Computed values

compound	space group	system	method	remark	magnetization M [μ_B/atom]	experimental value
gupeiite (Fe3Si)	-	-	r2SCAN+SOC	-	1.66	saturation moment per atom 1.2 μB (DO3, extrapolated to 0 K)
NbTi2CrN4	Cm	up-up-down spin configuration	DFT-PBEsol	-	0.09	-
FePt3Cd2	P4/mmm	on the lattice of FePt3Zn2	HSE12s	-	0.70	-
Co6CrY	P4/mmm	-	N12	doubtful	0.53	-
CoBaSe2O8	R-3	up-up-down spin configuration	optPBE-vdW	-	0.08	-
Ru2CaSrO6	P4/mmm	-	DFT-PBEsol	-	0.31	-
AlNiO3	R3c	on the lattice of TiNiO3	DFT-r2SCAN	-	0.20	-
PdCuCo10	P-6m2	-	DFT-r2SCAN	-	1.50	-
CoPt2Mo	Cmcm	-	DFT (LDA)	-	0.13	-
SnFeMn	Pnma	-3.6% (001) biaxial strain, out-of-plane dimension fixed	DFT-PBEsol	-	1.53	-
AlNi6Co5	Immm	-	TM	-	0.96	-
CuCo2Ca2O5	Amm2	under biaxial strain of -1% in the (001) plane	DFT-r2SCAN	-	0.48	-
GaNiPdPt	Pmmm	-	PBEsol+SOC	-	0.11	-
HgCrO2	R-3m	+−+− spin arrangement	mBEEF	-	0.00	-
MoCu2Cl6	R-3	under biaxial strain of -1.5% in the (0001) plane	r2SCAN+D3(BJ)	-	0.22	-
SnFe5	Cmmm	-	DFT-PBEsol	-	1.84	-
MnHgF2	C2/m	-	DFT-HSE06	-	0.00	-
NiPt5	P4/mmm	ferromagnetic	HISS	doubtful	0.62	-
RuUSb2	P4/nmm	-	DFT-HSE06	-	0.51	-
Mn4YBaP4	P4/mmm	-	PBEsol+SOC	-	0.52	-
Ba2RuCoO6	C2/m	on the lattice of Sr2RuCoO6	DFT-HSE06	-	0.30	-
W2Mn3Au	P63/mmc	-	AM05	-	0.23	-
Pd3Ni4	Imm2	spins ferromagnetic	DFT-PBEsol	-	0.54	-
Fe2NpSi2	I4/mmm	under biaxial strain of +3% in the (001) plane	PBEsol+SOC	doubtful	0.00	-
NiCuRb2Cl6	P-3m1	under biaxial strain of +2% in the (0001) plane	MGGAC	-	0.30	-
Ni3Au4	Cm	-	DFT-PBEsol	-	0.11	-
double perovskite OsCuBa2O6	-	-	DFT-HSE06	-	0.30	-
RhNiKCl6	P-31m	-	DFT-PBEsol	-	0.17	-
Co8Fe2WNb	P-4m2	+2.25% (100) biaxial strain, out-of-plane dimension fixed	DFT-r2SCAN	-	1.40	-
UNCl	P4/nmm	uniaxial [001] strain of +3%	DFT-HSE06	-	0.67	-
Fe4Co8Si3Ge	Pm-3m	-	r2SCAN-L	-	1.45	-
U2PdC2	I4/mmm	-	DFT (LDA)	-	0.45	-